Mn6FeCoNi4 (space group I4/mmm) | optB86b-vdW | net magnetization: 2.0 μB/atom
InIrS (space group Pmn21) | DFT (PBEsol) | heat of formation: -0.3 eV/atom
Ni2SiY2 (space group Immm) | PET-OMat-S (machine-learned potential) | bulk modulus K: 95 GPa
Ba3C8Sr (space group C2), +5.4% [100]/[010] shear strain | r²SCAN+SOC | calculated energy band gap: 2.5 eV
HgB2C8N8 (space group P-3m1) | optB86b-vdW | volume: 16 Å^3/atom
AgSbSi (space group R3m) | HSE06 hybrid DFT | calculated energy band gap: 1.0 eV
Ge3MoSiTi (space group C2) | HSE12+SOC | electronic density of states near the Fermi level (within about 0.2 eV): 0.217 states/eV per atom
Hf5ZrAs8 (space group I-4) | DFT (PBEsol) | heat of formation: -0.9 eV/atom